fluorinated (-111) surface of monoclinic HfO2 with 18.3 fluorine atoms per square nanometer, one impact of a neutral 50 eV Kr atom, normal incidence aimed 1.14 Å from F and 1.30 Å from Hf, these being 1.0 Å above and 0.5 Å below the top respectively, slab at 0 K
functional: r2SCAN+rVV10 on r2SCAN geometries
remark: not checked against measurements; a longer run might end differently; one trajectory, not a mean; too near zero to tell its sign
lasting energy change (of the relaxed slab and whatever left it, at rest, over the untouched slab and the free projectile): 0.41 eV

α-cristobalite SiO2(101) with 4.9 single silanols per nm², band of the C-H stretch of CH2 bonded to C and N (the higher in wavenumber of 2 such; 7 modes per cell) at the reacting site after the step O-H* + Hf(NEt2)4 → O-Hf(NEt2)3* + HNEt2, 1.6 nm² cell
functional: r2SCAN+rVV10
remark: the product may have lower forms
mean length of the stretching bonds: 1.099 Å
Cartesian force constant between the bond's two atoms (along the bond): 28.0 eV/Å²